First-principles data

Within r2SCAN on r2SCAN+rVV10 geometries, a surface O atom (bonded to H and Hf, and to Mo of the adsorbate; accepting an H bond from O; 0.3 Å below the adsorbate-free surface's top heavy atom) beside intact adsorbed MoF6 on hydroxylated monoclinic HfO2(-111), with 2.3 terminal OH, 2.3 bridging OH and 2.3 H2O per nm² (coverage 0.76 per nm²) (remark: a bond of the surface opens) is found to have a ground-state q_Bader(O) of -1.21 e and a Bader atomic charge q(O) in the core-hole final state, hole charge counted of -0.83 e.